DFT results

MgZnO2 (Cm), (010) surface, 8.2 Å film
functional: SevenNet-0 (machine-learned potential)
surface energy per unit area: 1.13 J/m2

CoCu (R-3m), (11-20) surface, 6.2 Å film
functional: DFT (PBEsol)
mean distance to the closest neighbouring atom: 2.378 Å
z_max − z_min of the slab's atomic positions: 4.924 Å
shortest nearest-neighbor distance: 2.289 Å

HfPtS2Se2 (Pm, monoclinic), Sb_Se (next to 2 Hf and 1 Pt), 1 in 8
functional: PBE+D3(BJ)
theoretical energy gap between occupied and unoccupied states: 0.000 eV

Li2CuP (P6_3/mmc, hexagonal), Pb_Li, 1 in 16
functional: DFT (PBE)
energy of substitution: 2.94 eV

(100) PdAu3 surface (I4/mmm, tetragonal), 6.1 Å film
functional: DFT (PBEsol)
surface energy per unit area: 1.42 J/m2

(001) G-phase MnAl12 surface, 3.7 Å film
functional: r2SCAN meta-GGA
magnetic moment: 0.25 μB per atom

SnSi3Ge3C (Cm)
functional: DFT (PBEsol)
V/N: 19.6 Å³ per atom

PdNiGeSi (Pmn2_1, orthorhombic)
functional: r2SCAN meta-GGA
density of states within about 0.4 eV of the Fermi energy: 0.279 states/eV per atom

(11-20) InGaAsBi surface (R3m, rhombohedral), 11.0 Å film
functional: r2SCAN meta-GGA
mean distance to the closest neighbouring atom: 2.565 Å
z_max − z_min of the slab's atomic positions: 9.541 Å
shortest nearest-neighbor distance: 2.412 Å

NbIn3N4 (Pm-3m, cubic), neutral V_N (next to 6 In), 32-atom cell
functional: DFT (PBE)
density of states within about 0.4 eV of the Fermi energy: 0.184 states/eV per atom

Ga3AlP2Sb2 (Cm)
functional: PBEsol+D3(BJ)
theoretical energy gap between occupied and unoccupied states: 0.105 eV

Na6Mn2C2AsPO14 (Pm, monoclinic)
functional: DFT (PBEsol)
average distance between P and its 4 nearest neighbours: 1.564 Å
average distance between As and its 4 nearest neighbours: 1.716 Å

Al3PAs2 (I-4m2), (100) surface, 10.0 Å film
functional: r2SCAN meta-GGA
mean distance to the closest neighbouring atom: 2.391 Å
z_max − z_min of the slab's atomic positions: 8.418 Å
shortest nearest-neighbor distance: 2.326 Å

Hf2InC MAX phase (P63/mmc)
functional: BLYP
density of states within about 0.4 eV of the Fermi energy: 0.287 states/eV per atom

In2ScGaAl4O12 (P1, triclinic)
functional: HSE06 hybrid DFT
remark: doubtful: it includes the strain energy of another functional's geometry
enthalpy of mixing ΔH_mix from the Cm end members InGaAl2O6 and InScAl2O6: 8.829 meV atom⁻¹

Na5InSe4 (P2_1/m, monoclinic)
functional: DFT (PBEsol)
ΔEf: -0.97 eV per atom